Computed values

With r2SCAN, we obtain for substitutional S on the Si sublattice at the Σ5 (310)/[001] STGB in fluorite NiSi2 (substitutional at a Si site 2.0 Å from the GB plane, one solute per 0.92 nm²) (remark: not checked against measurements; the solute relaxes over 1 Å off that site) a ΔE_seg from a substitutional site in bulk NiSi2 (negative = attractive) of -0.67 eV.

Calculations on S substituting for Ni at the metastable form of the coincidence interface of Si-terminated NiSi2(111) with N-terminated TiN(111) (on the most open Ni position, 1 solute per 0.88 nm², 7:12 surface-cell ratio, 10.9° in-plane rotation, TiN under -2.8% and -2.8% strain) with r2SCAN (remark: not checked against measurements; an idealized interface, with no sites tried inside the TiN; the clean interface may be only metastable) yield a ΔE_seg from a substitutional site in bulk NiSi2 (negative = attractive) of -3.21 eV.

Calculations on Si substituting for Ni at the coincidence interface of Si-terminated NiSi2(111) with Ta-terminated WC-type TaN(0001) (0.88 nm² per antisite atom, 7:12 surface unit cells, rotation angle 10.9°, misfit strains of -1% and -1% taken up by TaN) with r2SCAN (remark: not checked against measurements; an idealized interface, with no sites tried inside the TaN) yield a segregation energy at the most stable site, relative to a substitutional site in bulk NiSi2 (negative = favorable segregation) of -1.01 eV.

Calculations on S substituting for Si at the metastable form of the coincidence interface of Si-terminated NiSi2(111) with O-terminated α-quartz SiO2(0001) (solute in place of Si, 0.2 Å away from the interface plane, areal density one solute per 0.88 nm², 7:4 cell matching, rotation angle 19.1°, SiO2 in-plane strains of 2.4% and 2.4%) with r2SCAN (remark: not checked against measurements; an idealized interface, with no sites tried inside the SiO2; the partner has distorted; the clean interface may be only metastable; the two sides sheared, so it depends on the coverage; the solute relaxes over 1 Å off that site) yield a ΔE_seg from a substitutional site in bulk NiSi2 (negative = attractive) of -1.89 eV.